Calculated properties

* wurtzite GaN with In on 8.33% of the cation sites, (0001) film at -3% biaxial strain, one quasi-random Ga44In4N48 cell, lowest unconstrained path found for polarization reversal in 48 formula units: LDA (remark: not checked against measurements) switching barrier 135.5 meV per formula unit